When ordered Cd₁.₅Zn₀.₅Au (P4/mmm, #123) is calculated with LDA (VWN), the density of states N(E) averaged over approximately EF ± 0.2 eV is 0.283 states/eV per atom.
When LiCuAl₂Se₄ (I4̄, #82) is calculated with optB88-vdW, the calculated Eg is 1.55 eV.
We ran GAM on Ag₂GeTe₂S (Cmc2₁, #36) (at 2 GPa) and found that its minimum optical phonon frequency ω_min at the Γ point (imaginary modes negative) is 17.45 cm^-1.
We ran PBEsol0+SOC on Cd₂Hg₂SeTe₃ (R3m, #160) and found that its calculated direct gap Eg,dir is 0.494 eV.